Within r2SCAN+rVV10, the reaction Hf* + F* + SiCl4(g) → HfCl* + SiFCl3(g) at a top Hf atom (originally bonded to 6 F; already out on the surface, 6.3 Å from its lattice site) on fluorinated monoclinic HfO2(-111), with 18.3 F per nm² (in a rebuilt form of the surface, 1.31 nm² cell) (remark: not checked against measurements; the surface has many rebuilt forms, and lower ones may exist; the surface is metastable, as it has a lower form) is found to have a reaction energy of ligand uptake of -0.32 eV.